| Crystal | Case | Theory | Remark | E_pot relative to the resting slab plus the isolated projectile [eV] |
|---|---|---|---|---|
| rearranged a-Si₃N₄ + F + NH system | one impact of a neutral 15 eV Ar atom, normal incidence at 0 K, aimed 0.1 Å off the highest Si, the path missing an F 0.6 Å above the top by 0.69 Å and an Si 0.8 Å below the top by 0.10 Å, when the force on the projectile is largest | RPBE on r²SCAN geometries | not checked against measurements; one trajectory, not a mean; a learned potential made the glass | 5.33 |
| surface obtained by adding 13.5 F atoms per nm² to pristine Si(100) with tilted dimers in p(2×2) order | one impact of a neutral 25 eV Cl atom, normal incidence (θ = 0°), target point 0.1 Å from the highest Si atom, passing 1.30 Å from F 0.8 Å above the top and 1.50 Å from F 0.6 Å above the top, slab held at 0 K, at F_max on the projectile | PBEsol on r²SCAN geometries | not checked against measurements; one trajectory, not a mean | 12.18 |
| initially bare TiN(100), after adding 8.4 Cl per nm² | one impact of a neutral 50 eV Ar atom, at normal incidence, aiming point 0.1 Å from the highest-lying atom (Cl), impact line 0.10 Å from Cl 2.2 Å higher than the top and 0.10 Å from Ti at the top, slab temperature 0 K, at the maximum of the force on the projectile | r2SCAN meta-GGA | not checked against measurements; one trajectory, not a mean | 25.35 |
| F-covered α-cristobalite SiO₂(101) (4.9 F atoms/nm²) | one impact of a neutral 50 eV Ar atom, perpendicular incidence, path 0.67 Å from F lying 0.9 Å above the top and 1.21 Å from Si lying 0.6 Å below the top, slab temperature 0 K, at the time of largest force on the projectile | PBEsol on r²SCAN geometries | not checked against measurements; one trajectory, not a mean | 15.51 |